DFT results

compound  space group  system  theory  remark  effective mass of electrons [m_e]  expt.
triclinic As4SO7  P-1  -  rev-vdW-DF2  -  1.13  -
Pb4GeS2Se3  R-3m  -  DFT (r2SCAN)  doubtful  0.15  -
Na3Ca3Sb2Bi  P-62m  -  hybrid DFT (HSE06)  -  0.13  -
Cs3NaTe4  Immm  -  vdW-DF-cx  doubtful: the gap is so narrow that the bands may be inverted  0.28  -
triclinic C12H14Cl2N2O8  P-1  -  mBJ  doubtful  2.30  -
monoclinic Li2GeTe3  Cc  -  HSE12  -  0.49  -
hexagonal SnKAs  P63mc  -  DFT (r2SCAN)  -  0.11  -
rhombohedral Ga2ScBN4  R3m  using the ScAl2BN4 cell parameters  DFT (r2SCAN)  -  0.28  -
orthorhombic CAuClSe  Cmcm  ε_biax = -1% in the (010) plane  r²SCAN+rVV10  -  0.82  -
monoclinic BaP3  P21/c  -  DFT (r2SCAN)  doubtful  0.79  -
cinnabar-type HgSe  P3221  +3.6% shear strain between [11-20] and [1-100]  HSE06+D3(BJ)  -  0.47  unstrained HgSe (F-43m): electron mass 0.03 m_e (density-of-states)
cubic NbHfSrNaO6  F-43m  ε_biax = +2% in the (001) plane  DFT-PBEsol  -  0.50  -
triclinic C10H8Cl2CuI2N2  P-1  +1.5% uniaxial deformation along [100], cell otherwise fixed  HSEsol  doubtful  2.78  -
monoclinic C2H6Zn  P21/c  at 2 gigapascals  rVV10  -  0.77  -
monoclinic BaAs3  P21/c  -  DFT-PBEsol  -  0.63  -
orthorhombic germanium monosulfide  -  strained +5.4% in shear between [100] and [010]  rev-vdW-DF2  -  0.26  -